| Formula | Space group | Case | Functional | Remark | Result |
|---|---|---|---|---|---|
| TiCo4Al5 | P4/mmm | Ga substituting for Co (site 2 of 2), 1 in 16 | r2SCAN meta-GGA | doubtful: two programs disagree under PBEsol | lattice constant c 15.56 Å |
| Al1 Fe6 Ga1 Si4 | #191 | - | GGA-PBEsol | - | density of states within about 0.4 eV of the Fermi level 0.638 states/eV per atom; spin polarisation near the Fermi level -55.02 %; shear modulus (Hill average) 104.7 GPa; Young's modulus (Hill average) 263.6 GPa; elastic constant C11 340.2 GPa; elastic constant C12 126.8 GPa |
| Sb<sub>2</sub>AsS<sub>2</sub> | C2/m | B<sub>As</sub>, 1 out of 6 | HSE06+D3(BJ) | - | computed widest gap near the Fermi level 0.903 eV; computed gap between filled and empty levels 0.903 eV |
| Sr<sub>2</sub>AuBi | - | (110)-oriented slab, about 8 Å thick, with antimony in place of the outermost bismuth | HSE12s+SOC | doubtful: so small a gap may close between the k-points | computed band gap 0.1 eV |